Computed values

r2SCAN meta-GGA predicts that YIr2Si2 (I4/mmm) (remark: not checked against measurements) has a share of the Fermi surface area (open sheets) of 71 % and a share of the Fermi surface area (closed hole pockets) of 29 %.
r2SCAN meta-GGA predicts that Os (P63/mmc) (remark: not checked against measurements) has a share of the Fermi surface area (open sheets) of 45 %, a share of the Fermi surface area (closed electron pockets) of 51 % and a share of the Fermi surface area (closed hole pockets) of 4 %.
r2SCAN meta-GGA gives CaF2-type NiSi2 (remark: not checked against measurements) a share of the Fermi surface area (closed hole pockets) of 46 % and a share of the Fermi surface area (closed electron pockets) of 53 %.
r2SCAN meta-GGA gives A15 Mo3Ge (Pm-3n) (remark: not checked against measurements) a share of the Fermi surface area (open sheets) of 75 %, a share of the Fermi surface area (closed hole pockets) of 18 % and a share of the Fermi surface area (closed electron pockets) of 6 %.